Calculated properties

NbSnBi (space group Fddd)
functional: DFT (r2SCAN)
computed electronic band gap: 0.00 eV

ordered Hf₀.₅Ti₀.₅N (space group I4₁/amd)
functional: hybrid DFT (HSE06)
computed electronic band gap: 0.00 eV